Simulation summary

| Compound | Case | Functional | Remark | Result |
|---|---|---|---|---|
| perovskite cell of 8 BaZrO₃ units with 1 of its barium atoms replaced by cadmium | stress-free, space group Pm | r2SCAN+rVV10 | not checked against measurements | O weight at the valence band maximum (VBM) 0.99; Cd contribution to the conduction band minimum 0.60; O contribution to the conduction band minimum 0.28; Zr contribution to the conduction band minimum 0.10 |
| rutile TiO2 with 1 Y for Ti and 1 Sb for Ti in 16 formula units | lowest arrangement found, stress-free, space group Cm | r2SCAN+rVV10 | not checked against measurements; the rutile cell can't hold a distortion that may lower it | O weight at the valence band maximum (VBM) 0.98; Ti contribution to the conduction band minimum 0.88; O contribution to the conduction band minimum 0.07 |